Simulation summary

LaTa₂O₅N [#62] by DFT-r2SCAN → net magnetization 0.00 μ_B/atom
TiTa2S6 [P63/mcm] by DFT-r2SCAN (remark: the magnetic order is undecided) → net magnetization 0.00 μ_B/atom
TlSrPb2SnV3O12 [P-1] by DFT-HSE06 → net magnetization 0.00 μ_B/atom
CdTe₂ [#58] by r2SCAN+rVV10 → net magnetization 0.00 μ_B/atom
PbSnGe₂Se₄ [#6] by DFT-r2SCAN → net magnetization 0.00 μ_B/atom
Zr2InN [P63/mmc] by DFT-r2SCAN → net magnetization 0.00 μ_B/atom
BaAuC₈ [#47] by r2SCAN+rVV10 → net magnetization 0.00 μ_B/atom
RbGa₄O(OH)₃F₈ [#8] by DFT-r2SCAN → net magnetization 0.00 μ_B/atom